Computed values

Q: What does GGA-PBEsol give for Ag4MnSn (space group #160)?
A: The magnetic moment is 0.00 μ_B/atom.

Task: estimate the SOGGA result for VSSe (space group Cm).
Answer: magnetic moment 0.25 μ_B/atom

Task: estimate the GGA-PBEsol result for Al3Co6Hf2Mo (space group #123) ((001) biaxial strain, ε = +3.6%).
Answer: magnetic moment 0.30 μ_B/atom

Q: What does r²SCAN+D3(BJ) give for NdTe3 (space group #63)?
A: The magnetic moment is 0.75 μ_B/atom.